Calculated properties

Calculations on the (100) surface plane of Hg2SnSiAs4 (I-4, tetragonal) (15.0 Å slab) with HISS yield an ionization energy of 5.16 eV.

Calculations on a thin (0001)-oriented layer of Mg4IrCu2 (slab thickness of about 14 Å, indexed in the ordered cell, Mg atoms nearest the surface replaced with Al) with hybrid DFT (HSE06) yield a work function of 4.42 eV.